{"formula": "BaAl2TiO6", "sg": "R-3", "xc": "SevenNet-l3i5+D3(BJ) (machine-learned potential)", "bulk modulus [GPa]": 114}
{"formula": "RhCu11", "sg": "C2/m", "xc": "GFN1-xTB (tight binding)", "bulk modulus [GPa]": 80}